crystal & space group & system & method & remark & result \\
\hline
sinoite (disilicon dinitride oxide) & - & V$_\text{O}$-H$_\text{i}$ pair, charge -2, spin 1/2, about C1 symmetry, nucleus: Si with 3 N at 1.79 to 1.83 Å and 1 Si at 2.29 Å, 2.29 Å from the atom with the most spin & PBEsol on HSE06 geometries & - & ∫(ρ↑ − ρ↓) dV over the atom's Voronoi cell 0.219 electrons \\
amorphous In-Zn oxide (In:Zn = 1:2) & - & H atom (neighbours Zn at 1.71 Å (which has 4 O), Zn at 1.85 Å (3 O), In at 1.96 Å (4 O); nearest O at 2.42 and 2.52 Å) at an O vacancy holding two H (charge +1; as two H on metals; the missing O was bonded to 1 In and 3 Zn; nearest metals Zn at 1.7 Å, In at 1.9 Å, Zn at 2.2 Å, Zn at 2.7 Å and In at 3.2 Å) & HSE06 on r2SCAN geometries & a learned potential made the glass; this form is never the stable one in HSE06 & s-orbital spin population in the atom's PAW sphere 0.113 electrons \\
asymmetric 101° grain boundary (-1 -2 0)/(0 2 1) in C49 ZrSi2 & - & - & r2SCAN meta-GGA & - & interfacial excess volume per unit area 0.29 Å; closest Si-Si approach 2.28 Å; shortest Si–Zr interatomic distance 2.59 Å; closest Zr-Zr approach 3.30 Å \\
reaction Mo((CH3)3CN)2(N(CH3)2)(NH)* → Mo((CH3)3CN)2(N(CH3)2)N* + H* on Mo/N-terminated β-Mo2N(001) & - & - & harmonic transition-state theory on optB88-vdW//rev-vdW-DF2 & the same calculation in rev-vdW-DF2 missed its lab check on barriers; the program warned about an electronic state & log10 of the forward rate constant in s⁻¹ at 200 °C 1.2; log10 of the forward rate constant in s⁻¹ at 300 °C 3.3; log10 of the forward rate constant in s⁻¹ at 400 °C 4.7; log10 of the reverse reaction rate per site in s⁻¹ at unit coverages and 300 °C 3.1 \\
β-Si$_3$N$_4$(0001) slab carrying 6.0 OH and 6.0 NH surface groups per nm² & - & reaction O-H* + SiMe2(NMe2)2 → O-SiMe2(NMe2)* + HNMe2 (SiMe2(NMe2)2 = bis(dimethylamino)dimethylsilane), A = 1.50 nm² per cell & rev-vdW-DF2//r2SCAN+rVV10 & r2SCAN+rVV10 missed its lab check on barriers; a lower path may exist; the slab has a lower form & activation energy from the adsorbed state 0.81 eV; apparent activation energy relative to the separated reactants -0.11 eV \\
wurtzite zinc monoxide & #186 & Ag$_\text{Zn}$, charge 0, spin 1/2, about C3v symmetry, nucleus: O with 3 Zn at 2.00 Å and 1 Ag at 2.08 Å, 2.08 Å from the atom with the most spin & r2SCAN on HSE06 geometries & in a test radical the isotropic part was over 25% off the all-electron value & isotropic ¹⁷O HFCC -63.3 MHz; ¹⁷O axial hyperfine parameter b with A∥ = a + 2b -44.1 MHz \\
one added water molecule (whole or as two hydroxyls) in amorphous In-Zn oxide (In:Zn = 1:3) & - & mean over sites beside voids & HSE06 hybrid DFT & a learned potential made the glass; not checked against measurements, and a related check on crystals missed; the sites that gave a value needn't be typical & energy of two hydroxyls relative to the intact molecule -0.43 eV \\
zincblende aluminum monophosphide & #216 & Si$_\text{Al}$, chemical potentials referenced to the elemental phases & HSE06 hybrid DFT & not checked against measurements & midgap formation energy 1.03 eV; stable charge state q at midgap E$_F$ 1 e; charge-state +1 formation energy (E$_F$ at the VB maximum) -0.11 eV \\
antipolar orthorhombic (Pbca) HfO2 with La on 6.25% of the cation sites, Al on 6.25% of the cation sites and compensating vacancies on 3.12% of the O sites & - & stress-free, one quasi-random Hf28La2Al2O62 cell & HSE06 on r2SCAN+rVV10 geometries & not checked against measurements & theoretical band gap (counting any defect levels) 5.6 eV \\
TiAlN$_2$ & #141 & O bound to the Ti vacancy, O next to 1 N and 1 Al, one Al atom moved from its own site to a site of Ti, host N displaced off the lattice sites, including the vacancy's formation, O taken from H2O with release of H2, removed Ti referred to the pure element & RPBE on rescaled r2SCAN geometries & not checked against measurements; a site further from the vacancy may bind it more & heat of solution without zero-point correction 5.36 eV; ΔE$_{sol}$ (with r2SCAN ZPE correction) 5.17 eV \\
bulk GaAs (F-43m) in which 3.12% of the arsenic sites are occupied by sulfur (impurity density 6.9×10²⁰ cm⁻³) & - & neutral dopants in a periodic supercell, undoped r2SCAN lattice parameters & r2SCAN meta-GGA & rough, as the carriers share unlike valleys & mean linear eigenstrain of the cell 0.108 %; lattice strain Δa/a$_0$ normalised by the number of dopant atoms per unit volume 1.57 Å3 \\
Mo(110), with half a layer of O in threefold hollows (2×1) & - & Si atom (bonded to 2 H and 2 I) of intact adsorbed SiH2I2, coverage 0.89 per nm² & PBEsol ΔSCF on r2SCAN+rVV10 geometries & its lab check passed, but had no case like this; at best metastable, as a reacted form is lower & binding energy E$_b$ of the silicon 2p3/2 level with respect to the Fermi energy after calibration to one experimental line 101.31 eV \\